First-principles data

Q: What does DFT (r2SCAN) give for interstitial H in a stack of amorphous SiO2 between Mo(110) electrodes with 1.8 more O per nm² (3.8 Å inside the electrode from interface 1, 8.9×10¹³ per cm²) (remark: one site in one model)?
A: The shortest bond distance from the H atom, to a neighboring Mo is 1.83 Å and the Bader charge on H is -0.56 e.

Task: estimate the DFT (r2SCAN) result for H_i in the Mo(110)-electrode/amorphous Al2O3/Mo(110)-electrode stack with 6.2 nm⁻² of excess O (depth in electrode 3.3 Å (from interface 1), sheet density 8.9×10¹³ cm⁻²) (remark: one site in one model).
Answer: shortest bond distance from the H atom, to a neighboring Mo 1.86 Å and Bader charge on H -0.55 e